Calculated properties

Crystal & Case & Theory & Remark & Quadrupole coupling C_Q of ¹⁷O [MHz] \\
\hline
amorphous InGaZnO4 of low density (5.24 g/cm³) & O atom (bonded to 1 In and 2 Zn; to 2 In and 2 Zn without the defect; 1.92 Å from the defect) at an O vacancy holding one H (charge +1; as H on metal; the missing O was bonded to 1 In, 1 Ga and 1 Zn; nearest metals In at 2.1 Å, Zn at 2.4 Å, Ga at 3.3 Å, In at 3.5 Å and Zn at 3.7 Å) & HSE06 on r²SCAN geometries & such values missed their lab check; a learned potential made the glass; includes a lasting rearrangement of the glass; the sign means little, as η is near 1 & -5.88 \\